DFT results

crystal  symmetry  system  method  Weiss temperature θ from a fit to spin-configuration energies [K]  observed
Fe2Mo2O9  Cmc2_1, No. 36  transition: Néel  r2SCAN+U fit to orders  -1009  -
Cu2GeO4  C2/m, No. 12  transition: Néel  r2SCAN+U fit to orders  -443  Cu2GeO4 (spinel, I41/amd): Curie-Weiss temperature -89 K